First-principles data

CuAu-I ordered In0.5Ga0.5As (space group P-4m2), at 6 GPa; LDA; wavenumber of the lowest-lying optical phonon at the Brillouin zone centre (negative if imaginary): 44.49 cm-1